Computed values

Formula & Symmetry & Case & Functional & Remark & Result \\
\hline
BaCaSeS & P1 & - & GGA-PBEsol & - & volume 28 Å³/atom \\
InSc3O6 & R-3 & - & HSE & - & computed smallest direct gap 5.952 eV \\
ordered In0.4Al0.6P & I-4m2 & - & vdW-DF3-opt2 & - & formation energy -0.5 eV/atom \\
TaNb7AlGaGe2 & P1 & - & GGA-PBEsol & - & density of states within about 0.4 eV of the Fermi level 0.705 states/eV per atom; shear modulus (Hill average) 102.2 GPa; Young's modulus (Hill average) 259.4 GPa; highest zone-centre vibration of the computed cell 402.2 cm⁻¹; energy of mixing from Ta8AlGaGe2 and Nb8AlGaGe2 in the P422 structure -0.369 meV/atom; Poisson's ratio (Hill average) 0.270 \\
HfPt2Ga & P63/mmc & (11-20) biaxial strain, ε_∥ = +1.5%, ε_⊥ = 0 & HSE & - & computed band gap 0.0 eV \\
MgLaGe2 & P4/mmm & constrained to the MgLaSn2 lattice & GGA-PBEsol & - & computed band gap 0.0 eV \\
CdZn3S3Te & Cm & uniaxial strain ∥ [100]: +1.5% & r²SCAN & - & lowest optical phonon at the zone centre (negative if imaginary) 32.23 cm⁻¹ \\
GaS & R-3m & uniaxial strain ∥ [11-20]: -2% & LDA & - & energy relative to the unstrained cell 2.894 meV/atom; uniaxial stress, positive in tension -2.299 GPa \\
InBPSb & P21/m & - & r²SCAN & doubtful: it relaxed to a cell whose proportions differ from the given one's by over 8% & formation energy 0.2 eV/atom \\
LuZr3N4 & Pm-3m & - & MACE-MPA-0 (machine-learned potential) & - & shear modulus (Hill average) 153.0 GPa; Young's modulus (Hill average) 380.4 GPa; elastic constant C11 503.4 GPa; elastic constant C12 119.1 GPa; elastic constant C44 131.2 GPa; Poisson's ratio (Hill average) 0.243 \\
AuCuIn2S4 & I-4 & - & BEEF-vdW & - & computed band gap 0.0 eV \\
ordered ZnGa0.5Al0.5 & C2/m & - & PBEsol+D3 & doubtful: it includes the strain energy of another functional's geometry & formation energy 0.0 eV/atom \\